At the r²SCAN+rVV10 level, pyrite-type platinum pernitride (ε_biax = -1% in the (111) plane) shows a CBM effective mass of 0.60 m0.